First-principles data

Within PBEsol, Mg at the (10-11)[1-210] symmetric tilt grain boundary of hcp Ru (one solute per 0.66 nm² of boundary area) (remark: only its sign in r2SCAN was checked against measurements) is found to have a solute-induced change in the work of separation per solute atom in the Rice-Wang model, lowest-energy site on either fracture surface (negative = embrittling) of -1.78 eV.
Si at the coincidence interface of Cu(111) with two sheets of graphene (one solute atom per 0.66 nm², matched at 12:13 surface cells, rotated by 16.1°, graphene strained by -1.5% and -1.5%) was studied in RPBE+D4 (remark: the same calculation in r2SCAN missed its lab check; an idealized interface, with no sites tried inside the graphene), where its segregation-induced change in the ideal work of separation per solute atom left on the graphene side (Rice-Wang, negative = embrittling) equals 5.02 eV.